Simulation summary

## Cs3Li2UBr9 (space group P-3m1)
r2SCAN+U results
avg. Bader charge (Cs): 0.87 e
avg. Bader charge (Li): 0.91 e
avg. Bader charge (U): 2.24 e
avg. Bader charge (Br): -0.74 e

## Na<sub>3</sub>Pu<sub>3</sub>VS<sub>8</sub> (space group R-3m)
DFT-r2SCAN results
avg. Bader charge (Na): 0.87 e
avg. Bader charge (Pu): 1.87 e
avg. Bader charge (V): 1.58 e
avg. Bader charge (S): -1.22 e

## Zr2As2TeS (space group Imm2)
DFT-r2SCAN results
avg. Bader charge (Zr): 1.77 e
avg. Bader charge (As): -0.84 e
avg. Bader charge (Te): -0.74 e
avg. Bader charge (S): -1.12 e

## Li<sub>2</sub>VF<sub>5</sub>·H<sub>2</sub>O (space group P-1)
r2SCAN+U results
avg. Bader charge (Li): 0.92 e
avg. Bader charge (V): 2.11 e
avg. Bader charge (O): -1.27 e
avg. Bader charge (H): 0.66 e
avg. Bader charge (F): -0.80 e

## Nb2S3 (space group P21/m)
DFT-r2SCAN results
avg. Bader charge (Nb): 1.54 e
avg. Bader charge (S): -1.03 e

## Rb<sub>2</sub>PbPuTe<sub>4</sub> (space group P2/m)
r2SCAN+rVV10 results
avg. Bader charge (Rb): 0.78 e
avg. Bader charge (Pb): 0.79 e
avg. Bader charge (Pu): 1.65 e
avg. Bader charge (Te): -1.00 e

## Nb2F5 (space group Im-3m)
DFT-r2SCAN results
avg. Bader charge (Nb): 1.78 e
avg. Bader charge (F): -0.71 e

## Hf<sub>6</sub>C<sub>5</sub>O (space group C2/m)
DFT-r2SCAN results
avg. Bader charge (Hf): 2.06 e
avg. Bader charge (C): -2.17 e
avg. Bader charge (O): -1.49 e

## La<sub>2</sub>Al<sub>2</sub>Se (space group R-3m)
r2SCAN+rVV10 results
avg. Bader charge (La): 1.48 e
avg. Bader charge (Al): -0.76 e
avg. Bader charge (Se): -1.43 e

## Ca<sub>2</sub>Pd<sub>4</sub>AlSi<sub>3</sub> (space group P-4m2)
DFT-r2SCAN results
avg. Bader charge (Ca): 1.42 e
avg. Bader charge (Pd): -1.29 e
avg. Bader charge (Al): 1.68 e
avg. Bader charge (Si): 0.21 e

## Be(BH<sub>4</sub>)<sub>2</sub> (space group C2/c)
r2SCAN+rVV10 results
avg. Bader charge (Be): 1.71 e
avg. Bader charge (B): 1.81 e
avg. Bader charge (H): -0.67 e

## Y<sub>4</sub>AsS<sub>3</sub> (space group Pm-3m)
DFT-r2SCAN results
avg. Bader charge (Y): 1.76 e
avg. Bader charge (As): -2.00 e
avg. Bader charge (S): -1.68 e

## Ag<sub>2</sub>MnCr<sub>2</sub>S<sub>6</sub> (space group C2/m)
DFT-r2SCAN results
avg. Bader charge (Ag): 0.41 e
avg. Bader charge (Mn): 1.37 e
avg. Bader charge (Cr): 1.41 e
avg. Bader charge (S): -0.84 e

## V<sub>12</sub>RuGe<sub>3</sub> (space group Pmmm)
DFT-r2SCAN results
avg. Bader charge (V): 0.51 e
avg. Bader charge (Ru): -1.97 e
avg. Bader charge (Ge): -1.40 e

## PbOs(PO4)2 (space group C2/m)
DFT-r2SCAN results
avg. Bader charge (Pb): 1.59 e
avg. Bader charge (Os): 2.19 e
avg. Bader charge (P): 3.87 e
avg. Bader charge (O): -1.44 e

## Tl<sub>2</sub>MoCl<sub>6</sub> (space group I4/mmm)
r2SCAN+U+rVV10 results
avg. Bader charge (Tl): 0.81 e
avg. Bader charge (Mo): 2.00 e
avg. Bader charge (Cl): -0.60 e

## Co<sub>2</sub>Al<sub>9</sub> (space group P2<sub>1</sub>/c)
DFT-r2SCAN results
avg. Bader charge (Co): -5.07 e
avg. Bader charge (Al): 1.13 e

## Mn<sub>6</sub>CoNi (space group P4/mmm)
DFT-r2SCAN results
avg. Bader charge (Mn): 0.22 e
avg. Bader charge (Co): -0.61 e
avg. Bader charge (Ni): -0.72 e

## Sc<sub>6</sub>Au<sub>5</sub>In (space group Immm)
DFT-r2SCAN results
avg. Bader charge (Sc): 1.62 e
avg. Bader charge (Au): -1.77 e
avg. Bader charge (In): -0.85 e

## ZnV<sub>2</sub>S<sub>4</sub> (space group Ima2)
DFT-r2SCAN results
avg. Bader charge (Zn): 0.98 e
avg. Bader charge (V): 1.53 e
avg. Bader charge (S): -1.01 e

## K<sub>2</sub>Hg(BrO<sub>3</sub>)<sub>2</sub>(NO<sub>3</sub>)<sub>2</sub> (space group Pnnm)
DFT-r2SCAN results
avg. Bader charge (K): 0.90 e
avg. Bader charge (Hg): 1.26 e
avg. Bader charge (N): 0.89 e
avg. Bader charge (Br): 2.11 e
avg. Bader charge (O): -0.75 e

## Sr<sub>2</sub>AgGa<sub>4</sub>Sn<sub>3</sub> (space group P-4m2)
DFT-r2SCAN results
avg. Bader charge (Sr): 1.42 e
avg. Bader charge (Ag): -0.56 e
avg. Bader charge (Ga): -0.23 e
avg. Bader charge (Sn): -0.46 e

## Pr2Hf2O5S2 (space group I4/mmm)
DFT-r2SCAN results
avg. Bader charge (Pr): 2.09 e
avg. Bader charge (Hf): 2.68 e
avg. Bader charge (O): -1.38 e
avg. Bader charge (S): -1.33 e

## CeU<sub>4</sub>CN<sub>4</sub> (space group R-3m)
DFT-r2SCAN results
avg. Bader charge (Ce): 1.56 e
avg. Bader charge (U): 1.82 e
avg. Bader charge (C): -1.86 e
avg. Bader charge (N): -1.74 e